BP in F-43m, No. 216, undissociated screw dislocation, Burgers vector 1/2⟨110⟩, line along ⟨110⟩, core structure: shuffle set, in the middle of a six-membered ring, dipole array with cores 16 Å apart by r2SCAN (remark: not checked against measurements) => min. core bond angle 93 °, maximum bond angle at the dislocation core 127 °, lowest Voronoi volume change per atom with respect to the bulk, dislocation core -2.0 %, maximum Voronoi volumetric strain of an atom in the core, relative to bulk 3.0 %